{"compound": "Ga2B4AsSb5", "space_group": "Pmm2, orthorhombic", "method": "BEEF-vdW", "electronic density of states near the Fermi level (within about 0.4 eV) [states/eV per atom]": 0.055}
{"compound": "YTi2Co3", "space_group": "P4/mmm", "method": "HSE06", "electronic density of states near the Fermi level (within about 0.4 eV) [states/eV per atom]": 0.353}
{"compound": "ZrIr2Ni", "space_group": "P4/mmm", "system": "Hf substituting for Zr, 12.5% Hf", "method": "PBEsol", "electronic density of states near the Fermi level (within about 0.4 eV) [states/eV per atom]": 0.772}
{"compound": "VCoNi3Si7", "space_group": "Amm2", "system": "Sb substituting for Si (site 3 of 5), 1 in 14", "method": "LDA", "electronic density of states near the Fermi level (within about 0.4 eV) [states/eV per atom]": 0.447}
{"compound": "ZrReSe4", "space_group": "P-1", "system": "neutral Se interstitial, 36-atom cell", "method": "r2SCAN", "electronic density of states near the Fermi level (within about 0.4 eV) [states/eV per atom]": 0.377}
{"compound": "AlB2-type tantalum diboride", "system": "Al_Ta defect, dopant: Al, 12.5%", "method": "HISS", "electronic density of states near the Fermi level (within about 0.4 eV) [states/eV per atom]": 0.248}
{"compound": "Ba4Ge2O", "space_group": "P2_1/m, monoclinic", "system": "Al_Ge defect (site 1 of 2), 1-in-8 replacement", "method": "r2SCAN", "electronic density of states near the Fermi level (within about 0.4 eV) [states/eV per atom]": 0.384}
{"compound": "Mg2Rh5B2Ge", "space_group": "P4/mbm, tetragonal", "method": "r2SCAN", "electronic density of states near the Fermi level (within about 0.4 eV) [states/eV per atom]": 0.210}